DFT results

ZnHgTe2 (P3m1), -1.5% biaxial strain in the (11-20) plane by hybrid DFT (HSE06) -> computed band gap 0.75 eV
monoclinic Zn3PCl2I (Pm) by hybrid DFT (HSE06) -> computed band gap 2.84 eV
orthorhombic Ca4Ir2Pt2C3N (Fmmm), at the lattice parameters of Sr4Ir2Pt2C3N by optB86b-vdW -> computed band gap 0.00 eV
monoclinic La2LuAlO6 (P21/c) by DFT (PBEsol) -> computed band gap 4.25 eV
tetragonal BaCaCu (P4/nmm), at the lattice parameters of BaCaZn by hybrid DFT (HSE06) -> computed band gap 0.00 eV
hexagonal indium(II) sulfide (P63/mmc) by HSE06+D3 -> computed band gap 1.78 eV; vs measured: InS (orthorhombic, Pnnm): band gap = 2.07 eV (4.2 K)
tetragonal ordered Mg0.5Zn0.5Te (P-4m2), [001] axis strained uniaxially by +2.4% by DFT (PBEsol) -> computed band gap 1.49 eV
AlB3N3As (Pm) by HSE12s -> computed band gap 0.00 eV
tetragonal CaRuPtSi2 (I-4m2) by HSE12 -> computed band gap 0.00 eV
rhombohedral barium orthovanadate (R-3m), [1-100] axis strained uniaxially by +1.5% by DFT-LDA -> computed band gap 3.69 eV; vs measured: unstrained Ba3V2O8 (rhombohedral, R-3m): optical gap = 4.0 eV (fundamental absorption boundary, optical absorption)
trigonal Pb3SrNb2O9 (P-3m1), at the lattice parameters of Ba3SrNb2O9 by DD-RSH-CAM -> computed band gap 4.74 eV
CsNdSe2 (R-3m) by r2SCAN0 -> computed band gap 3.72 eV